First-principles data

crystal; space group; functional; result
C28H46Mn; P-1; HSE06; theoretical minimum direct energy gap 3.30 eV
Zn(H₂PO₄)₂·2H₂O; P2₁/c; GW (G₀W₀@r2SCAN); "theoretical minimum direct energy gap 8.72 eV; quasiparticle renormalization factor Z at the VBM 0.82; CBM quasiparticle weight Z 0.87; bandgap calculated with spin–orbit coupling (SOC) 8.65 eV; theoretical spin-orbit-corrected direct band-gap energy 8.72 eV"
RbGeF₅; P4/mmm; r2SCAN; theoretical minimum direct energy gap 6.19 eV
Ca₃InSb₃; Pnma; HSE06; "theoretical minimum direct energy gap 0.61 eV; bandgap calculated with spin–orbit coupling (SOC) 0.42 eV; theoretical spin-orbit-corrected direct band-gap energy 0.42 eV"